Simulation summary

amorphous Pd₈₀Si₂₀ with one Pd atom replaced by Re, mean over sites
functional: RPBE on r2SCAN geometries
remark: not checked against measurements; a learned potential made the glass; only 1 site gave a value; sites were chosen for an easy hop of the host's atom
barrier to hop into a neighbouring Pd vacancy: 0.50 eV